DFT results

When magnesium tetraboride (Pnma, #62) is calculated with r²SCAN+rVV10, the theoretical density is 2.54 g/cm3, the E_compound − E_competing phases is -1 meV atom⁻¹ and the cohesive energy (E_coh) is 5.56 eV atom⁻¹. Experimentally, it has a density of 2.495 g/cm³ (pycnometry).